The reaction [C5HF6O2]* + HfCp(NMe2)3 → NMe2* + [C5HF6O2]Hf(C5H5)(NMe2)2 (HfCp(NMe2)3 = (cyclopentadienyl)tris(dimethylamido)hafnium) at a full inhibitor layer of hexafluoroacetylacetone (enol) (bound by Hhfac + NH2* → C5HO2F6* + NH3; 1.7 per nm²), less one molecule per cell, on a-Si$_3$N$_4$ slab terminated by NH$_2$ (4.3 nm⁻²) and NH (4.3 nm⁻²) (1.16 nm² surface unit cell) was studied in optB88-vdW//r2SCAN+rVV10 (remark: not checked against measurements; a higher saddle may lie on the way; from a constrained structure, not a true saddle; its edge-sharing tetrahedra may be unusually reactive; one patch of a glass that a learned potential made; other bonds change too; the slab has a lower form), where its E$_{TS}$ relative to the separated reactants equals 1.10 eV and its ΔE‡ (from the adsorbed state) equals 2.49 eV.
Within optB88-vdW//r2SCAN+rVV10, the reaction [Cl]* + Hf(NMe2)4 → NMe2* + [Cl]Hf(NMe2)3 (Hf(NMe2)4 = tetrakis(dimethylamido)hafnium) at a full inhibitor layer of trichloro(propyl)silane (bound by Si(nPr)Cl3 → SiC3H7Cl2* + Cl*; 2.0 per nm²) on Cu(111) (clean surface) (1.48 nm² surface unit cell) (remark: not checked against measurements; from a constrained structure, not a true saddle) is found to have an E$_{TS}$ relative to the separated reactants of -0.03 eV and a ΔE‡ (from the adsorbed state) of 0.90 eV.
Within r2SCAN+rVV10, the reaction Ti(NMe2)4 → Ti(NMe2)3* + NMe2* (Ti(NMe2)4 = tetrakis(dimethylamido)titanium) at a full inhibitor layer of acetylacetone (enol) (bound by Hacac → C5H7O2* + ½ H2; 2.5 per nm²) on Ru(0001) (clean surface) (1.57 nm² surface unit cell) (remark: not checked against measurements; from a constrained structure, not a true saddle; the inhibitors move aside, over an unknown barrier) is found to have an E$_{TS}$ relative to the separated reactants of 1.63 eV, a ΔE‡ (from the adsorbed state) of 2.55 eV and a shift of the transition-state energy by the inhibitor, inhibited less uninhibited surface, each at its best site of 4.62 eV.
The reaction Si-Si + HF → Si-F + H-Si of one molecule with one Si-Si bond in amorphous hydrogenated silicon-rich nitride (SiN:H) with 13 atomic percent hydrogen (simulation cell Si$_{52}$N$_{56}$H$_{16}$) (lowest value found among bonds of this type) was studied in rev-vdW-DF2 on r2SCAN+rVV10 geometries (remark: barely checked against measurements; the glass is a bond-switching model; probably about 0.2 eV too low, to judge by coupled cluster on molecules), where its transition-state energy relative to the gas-phase molecule and pristine glass equals 0.34 eV.